Calculated properties

HoAgTe2 in P-421m, No. 113 | r²SCAN+rVV10 | conduction-band effective mass: 0.48 mₑ